(0001) surface of β-Si3N4 bearing 6.0 NH2 and 6.0 NH per square nanometer, band of the antisymmetric N-H stretch of hydrogen-bonded NH2 bonded to Hf and Si (one mode per cell) at the reacting site before the step N-HfCl3* + NH3 → N-HfCl2(NH2)* + HCl (earlier: HfCl4 binds at N-H and loses Cl as HCl), slab model with a cell area of 1.5 nm² by DFT (PBEsol) => bond length averaged over the stretching bonds 1.034 Å
otherwise pristine 2×1-reconstructed germanium (001) surface, band of the Ge-H stretch of GeH bonded to three Ge (one mode per cell) at the reacting site before the step I* + H* → HI(g) (at facing atoms of two dimer rows (Ge-I and Ge-H)), slab model with a cell area of 2.6 nm² by r2SCAN+rVV10 => bond length averaged over the stretching bonds 1.536 Å, interatomic force constant along the bond axis, from the Cartesian Hessian 15.5 eV/Å²
otherwise H-terminated Si(001)-2×1, band of the symmetric N-H stretch of NH2 bonded to Ge (one mode per cell) at the reacting site after the step NH3(g) → NH2* + H* (at the two atoms of one dimer (bare Ge and bare Ge)), slab model with a cell area of 2.4 nm² by DFT (PBEsol) (remark: the product may have lower forms) => bond length averaged over the stretching bonds 1.024 Å
OH-terminated amorphous Al2O3 (7.2 OH nm⁻²), band of the symmetric Si-C stretch of CH3 bonded to Si (mixed with the motion of the slab's own bonds; rock of CH3 bonded to Si; one mode per cell) at the reacting site after the step O-H* + SiMe3(NMe2) → O-SiMe3* + HNMe2, slab model with a cell area of 1.1 nm² by rev-vdW-DF2 (remark: one small patch, and a learned potential made the glass; the product may have lower forms) => bond length averaged over the stretching bonds 1.884 Å
hydroxylated monoclinic HfO2(-111), with 2.3 terminal OH and 2.3 bridging OH per nm², band of the O-H stretch of hydrogen-bonded OH bonded to two Hf (one mode per cell) at the reacting site before the step Mo(CO)6 → Mo(CO)5* + CO, 1.3 nm² cell by DFT (PBEsol) => bond length averaged over the stretching bonds 1.030 Å
α-quartz SiO2(10-10) with 7.6 vicinal silanols per nm², band of the O-H stretch of weakly hydrogen-bonded OH bonded to Si (5 modes per cell), slab model with a cell area of 1.3 nm² by rev-vdW-DF2 => bond length averaged over the stretching bonds 0.984 Å
bare ruthenium (0001) substrate, band of the N-H stretch of NH bonded to C and Ru (one mode per cell) at the reacting site after the step aniline → NHPh* + H* (aniline dissociates at a bond to H), slab model with a cell area of 1.0 nm² by rev-vdW-DF2 (remark: the product may have lower forms) => bond length averaged over the stretching bonds 1.031 Å
hydroxylated WZ ZnO(10-10) (per nm²: 3.0 terminal OH, 3.0 μ-OH, 3.0 H2O), band of the Zn-O stretch of OH bonded to Zn (mixed with the torsion of OH bonded to Zn; 4 modes per cell), slab model with a cell area of 1.3 nm² by DFT (PBEsol) => bond length averaged over the stretching bonds 1.946 Å